Computed values

At the PET-MAD corrected by r²SCAN, by heating in classical dynamics level, Pb4MgTi2WO12 (I4/mmm, No. 139) shows a temperature of the first symmetry change of the time-averaged structure in molecular dynamics with a DFT-corrected potential of 188 K.
At the PET-MAD corrected by r²SCAN, by heating in classical dynamics level, actinium vanadium oxide (AcVO4) (I41/amd, No. 141) (temperature: 1200) shows a temperature of the first symmetry change of the time-averaged structure in molecular dynamics with a DFT-corrected potential of 112 K.
According to PET-OMat corrected by r²SCAN+U, by heating in classical dynamics, strontium cerium zirconium oxide (Sr2CeZrO6) (P21/c, No. 14) (temperature: 2400) has a temperature of the first symmetry change of the time-averaged structure in molecular dynamics with a DFT-corrected potential of 1125 K.
At the PET-OMat corrected by r²SCAN, by heating in classical dynamics level, uranium trioxide (Pnma, No. 62) (temperature: 1200) shows a temperature of the first symmetry change of the time-averaged structure in molecular dynamics with a DFT-corrected potential of 488 K.
According to PET-MAD corrected by r²SCAN, by heating in classical dynamics, potassium protactinium oxide (KPaO3) (Pm-3m, No. 221) (temperature: 1200) has a temperature of the first symmetry change of the time-averaged structure in molecular dynamics with a DFT-corrected potential of 112 K.
According to PET-MAD corrected by r²SCAN, by heating in classical dynamics, thallium protactinium tungsten oxide (TlPaWO6) (Ima2, No. 46) (temperature: 1200) has a temperature of the first symmetry change of the time-averaged structure in molecular dynamics with a DFT-corrected potential of 262 K.
At the PET-MAD corrected by r²SCAN, by heating in classical dynamics level, Ba3Al4O9 (C2) (temperature: 1200) shows a temperature of the first symmetry change of the time-averaged structure in molecular dynamics with a DFT-corrected potential of 262 K.
According to PET-MAD corrected by r²SCAN, by heating in classical dynamics, LiGaSi2O6 (C2, No. 5) (temperature: 1200) has a temperature of the first symmetry change of the time-averaged structure in molecular dynamics with a DFT-corrected potential of 112 K.
According to PET-MAD corrected by r²SCAN, by heating in classical dynamics, barium yttrium oxide (Ba3Y4O9) (R32, No. 155) (temperature: 1200) has a temperature of the first symmetry change of the time-averaged structure in molecular dynamics with a DFT-corrected potential of 188 K.